rhombohedral Sr-Rh-Ag compound Sr₂Rh₃Ag in R3̄m / PBEsol (remark: the magnetic order is undecided) / largest atomic moment: 0.19 μB / magnetisation: 0.00 T / size of the spin polarisation at Fermi level: 0.0 % / lead of parallel spins over the best other order: -2 meV per magnetic atom
trigonal Mn-Rh-Bi compound MnRhBi₂ in P3̄m1 / r2SCAN+rVV10 (remark: the magnetic order is undecided) / largest atomic moment: 4.10 μB / magnetisation: 0.00 T / size of the spin polarisation at Fermi level: 0.0 % / lead of parallel spins over the best other order: -3.5 meV per magnetic atom
LiMnScS3 in P6322 / r2SCAN+rVV10 / largest atomic moment: 4.25 μB / magnetisation: 0.00 T / lead of parallel spins over the best other order: -95 meV per magnetic atom
WMoCr2Rh6 in Amm2 / r2SCAN / largest atomic moment: 2.60 μB / magnetisation: 0.00 T / size of the spin polarisation at Fermi level: 0.0 % / lead of parallel spins over the best other order: -252.1 meV per magnetic atom
tetragonal Ba₂YCu₃O₆ / r2SCAN / largest atomic moment: 0.50 μB / magnetisation: 0.00 T / lead of parallel spins over the best other order: -62 meV per magnetic atom [experimental value: ordered moment 0.64 μB (for Cu, low temperature, neutron diffraction)]
Fe3Co2Ir3 in R-3m / r2SCAN / largest atomic moment: 3.29 μB / magnetisation: 1.84 T / size of the spin polarisation at Fermi level: 70 % / lead of parallel spins over the best other order: 47 meV per magnetic atom
rhombohedral Zr-Pt-Al compound Zr₂Pt₃Al in R3̄m / r2SCAN / largest atomic moment: 0.35 μB / magnetisation: 0.12 T / size of the spin polarisation at Fermi level: 8 % / lead of parallel spins over the best other order: 5 meV per magnetic atom
monoclinic CoTeO₄ in P2₁/c / r2SCAN+rVV10 / largest atomic moment: 2.56 μB / magnetisation: 0.00 T / lead of parallel spins over the best other order: -25 meV per magnetic atom
hexagonal europium beryllium oxide EuBe₃O₄ in P6̄2c / r2SCAN / largest atomic moment: 6.77 μB / magnetisation: 1.01 T / lead of parallel spins over the best other order: 2 meV per magnetic atom
hexagonal cobalt silicide Co₃Si in P6₃/mmc / r2SCAN / largest atomic moment: 1.43 μB / magnetisation: 1.09 T / size of the spin polarisation at Fermi level: 28 % / lead of parallel spins over the best other order: 15 meV per magnetic atom
triclinic Mn₅Br₆Cl₆ in P1 / r2SCAN+rVV10 / largest atomic moment: 4.38 μB / magnetisation: 0.63 T / lead of parallel spins over the best other order: 0.0 meV per magnetic atom
hexagonal Sm-Mg-Bi compound Sm₅MgBi₃ in P6₃/mcm / r2SCAN (remark: 4f moments left out) / largest atomic moment: 0.16 μB / magnetisation: 0.04 T / size of the spin polarisation at Fermi level: 9 % / lead of parallel spins over the best other order: 6 meV per magnetic atom